Computed values

Task: estimate the r²SCAN result for orthorhombic Co1 Ge1 Te1 (space group Pbca, #61) (temperature: 600, doping: 21).
Answer: electron complexity factor at 600 K and n = 10²¹ cm⁻³ 1.3, ratio of the maximum n-type power factor along the best axis to the worst-axis power factor at the same carrier concentration and 600 K 14.9, Nv*K* at 600 K for a hole density of 10²¹ cm⁻³ 1.3, peak σS² along the most favourable axis relative to σS² along the least favourable axis at equal p-type doping (600 K) 2.0 and two-signed thermoelectric power at T = 600 K 80 μV K⁻¹